A (100) slab of Pd3 Te4 in No. 12 was studied in r2SCAN+rVV10, where its E_surf equals 0.5 J/m2.
The (100) surface of GeO in P212121 was studied in DFT-r2SCAN, where its E_surf equals 0.4 J/m2.